Formula  System  Method  Remark  Result
bare Ru(0001) surface  C atom (in C10H24N3W; bonded to 3 H and N; one of 2 alike) of reacted W(NtBu)2(NMe2)2 (split into C10H24N3W (on Ru) and C2H6N (on Ru)), surface coverage 0.63 nm⁻²  RPBE ΔSCF on r²SCAN+rVV10 geometries  not checked against measurements; other products may be lower  core-level C 1s binding-energy shift (relative to C bonded to 3 H and N in gaseous W(NtBu)2(NMe2)2, after adding the adsorbate-free surface's work function) -0.43 eV
bare TiN(100)  C atom (bonded to H and 2 C; one of 5 alike) of intact adsorbed aniline, coverage 0.86 per nm²  RPBE ΔSCF on r²SCAN+rVV10 geometries  not checked against measurements  C 1s core-level shift relative to C bonded to H and 2 C in gas-phase aniline (heavy-atom neighbors at 1.39 and 1.40 Å), with the work function of the adsorbate-free surface added -2.06 eV
bare Mo(110) surface  C atom (in C4H10Al; bonded to 2 H, C and Al) of reacted AlEt3 (split into C4H10Al (on Mo) and C2H5 (on Mo)), surface coverage 0.89 nm⁻²  PBEsol ΔSCF on r²SCAN+rVV10 geometries  not checked against measurements; other products may be lower  core-level C 1s binding-energy shift (relative to C bonded to 2 H, C and Al in gaseous AlEt3, after adding the adsorbate-free surface's work function) -1.06 eV
low-cristobalite SiO$_{2}$ (101) facet terminated by single silanols at 4.9/nm²  C atom (bonded to 3 H and O; one of 3 alike) of intact adsorbed Al(OMe)3, surface coverage 0.61 nm⁻²  PBEsol ΔSCF on r²SCAN+rVV10 geometries  not checked against measurements  core-level C 1s binding-energy shift (relative to C bonded to 3 H and O in gaseous Al(OMe)3) -0.41 eV